Computed values

Formula & Space group & Case & Method & Work function [eV] \\
\hline
Ni2PtGa & P4/mmm & (212) surface & r2SCAN & 4.7 \\